- polar Pca2₁ phase of HfO2 with 6.25 cat.% La and 6.25 cat.% Nb, (001) film, +2% biaxial strain, one Hf28La2Nb2O64 SQS, lowest-barrier unconstrained switching path found, 32 f.u.: PBEsol (remark: not checked against measurements; the path passes a structure below both polar states) switching barrier E_b 7.6 meV per formula unit
- polar orthorhombic (space group No. 29) HfO2 with Sr on 3.12% of cation sites, compensating V_O on 1.56% and uncompensated V_O on 1.56% of O sites, unstressed, one Hf31SrO62 SQS, uniform polarization inversion, polar → tetragonal → reversed polar: LDA (remark: not checked against measurements; the tetragonal structure is distorted) switching barrier E_b 73.1 meV per formula unit, ΔE(reversed − initial), same dopant site occupancy 36.5 meV per formula unit, P_sp (half the switching charge along c) 51.9 μC cm⁻²
- wurtzite GaN with 16.7% Ca and 16.7% Hf on the cation sublattice, +2% biaxially strained (0001) film, disorder represented by a single Ga32Ca8Hf8N48 SQS, concerted polarization flip through the flat-layered hexagonal structure: r2SCAN+rVV10 (remark: not checked against measurements) switching barrier E_b 249.9 meV per formula unit, ΔE(reversed − initial), same dopant site occupancy -2.4 meV per formula unit, P_sp (half the switching charge along c) 104.1 μC cm⁻²
- wurtzite AlN with 8.33% Ca and 8.33% Zr on the cation sublattice, +2% biaxially strained (0001) film, disorder represented by a single Al40Ca4Zr4N48 SQS, concerted polarization flip through the flat-layered hexagonal structure: r2SCAN+rVV10 (remark: not checked against measurements) switching barrier E_b 237.5 meV per formula unit, ΔE(reversed − initial), same dopant site occupancy 10.9 meV per formula unit, P_sp (half the switching charge along c) 111.1 μC cm⁻²
- polar orthorhombic Hf0.5Zr0.5O2 (space group Pca2₁), (101) thin film, in-plane biaxial strain -3%, one Hf16Zr16O64 quasirandom supercell, homogeneous ferroelectric switching along the polar/spacer layer-exchange path: r2SCAN (remark: not checked against measurements; probably an upper bound) switching barrier E_b 16.4 meV per formula unit
- thulium-doped HfO2 in the polar Pca2_1 phase, Tm on 6.25% of cation sites with compensating V_O on 1.56% of O sites, unstressed, one Hf30Tm2O63 SQS, uniform polarization inversion, polar → tetragonal → reversed polar: HSE06 on r2SCAN+rVV10 geometries (remark: not checked against measurements; the tetragonal structure is distorted) switching barrier E_b 60.6 meV per formula unit
- wurtzite GaN with Be on 8.33% of the cation sites and Hf on 8.33% of the cation sites, stress-free, one quasi-random Ga40Be4Hf4N48 cell, lowest unconstrained path found for polarization reversal in 48 formula units: HSE06 on r2SCAN+rVV10 geometries (remark: not checked against measurements) switching barrier E_b 90.7 meV per formula unit
- yttrium-doped Hf0.75Zr0.25O2 in the polar Pca2_1 phase, Y on 12.5% of cation sites with compensating V_O on 3.12% of O sites, zero external stress, single Hf21Zr7Y4O62 SQS cell, lowest-lying free (unconstrained) switching path found, 32-f.u. cell: r2SCAN+rVV10 (remark: not checked against measurements; its saddle is one of uniform reversal) switching barrier E_b 32.8 meV per formula unit
- polar Pca2₁ phase of Hf0.5Zr0.5O2 with 12.5 cat.% Sc and 6.25 cat.% W, unstressed, one Hf13Zr13Sc4W2O64 SQS, uniform polarization inversion, polar → tetragonal → reversed polar: PBEsol (remark: not checked against measurements; the tetragonal structure is distorted) switching barrier E_b 42.8 meV per formula unit, ΔE(reversed − initial), same dopant site occupancy 1.8 meV per formula unit, P_sp (half the switching charge along c) 51.5 μC cm⁻²
- wurtzite ZnO alloyed with Co at 8.33% of the cation sites, stress-free, single Zn44Co4O48 special quasirandom structure, collective polarization reversal through the hexagonal-BN-like intermediate: r2SCAN+rVV10 (remark: not checked against measurements; a structure has almost no gap, so the k-mesh may be too coarse) switching barrier E_b 108.8 meV per formula unit, ΔE(reversed − initial), same dopant site occupancy 0.0 meV per formula unit
- wurtzite ZnO alloyed with Ca at 8.33% of the cation sites, +2% biaxially strained (0001) film, disorder represented by a single Zn44Ca4O48 SQS, concerted polarization flip through the flat-layered hexagonal structure: r2SCAN+rVV10 (remark: not checked against measurements) switching barrier E_b 129.0 meV per formula unit, ΔE(reversed − initial), same dopant site occupancy 0.0 meV per formula unit, P_sp (half the switching charge along c) 71.1 μC cm⁻²
- scandium-doped HfO2 in the polar Pca2_1 phase, Sc on 6.25% of cation sites with compensating V_O on 1.56% of O sites, (001) thin film, in-plane biaxial strain 0%, one Hf30Sc2O63 quasirandom supercell, homogeneous ferroelectric switching along the Pbcm path in which O²⁻ penetrates the cation planes: HSE06 on r2SCAN+rVV10 geometries (remark: not checked against measurements) switching barrier E_b 194.9 meV per formula unit